First-principles data

polar orthorhombic (Pca21) Hf0.5Zr0.5O2 with Al on 12.5% of the cation sites and W on 6.25% of the cation sites, stress-free, one quasi-random Hf13Zr13Al4W2O64 cell by DFT-PBEsol (remark: not checked against measurements; uncertain, as one strain is very soft) -> arithmetic mean of the Voigt and Reuss bulk moduli 142 GPa, Hill-averaged shear modulus 74 GPa
tetragonal (P42/nmc) Hf0.5Zr0.5O2 with Ca on 9.38% of the cation sites and compensating vacancies on 4.69% of the O sites, stress-free, one quasi-random Zr15Hf14Ca3O61 cell by r2SCAN+rVV10 (remark: not checked against measurements; the tetragonal cell is distorted, and is tetragonal only on average; nearer to cubic than to tetragonal) -> arithmetic mean of the Voigt and Reuss bulk moduli 204 GPa, Hill-averaged shear modulus 76 GPa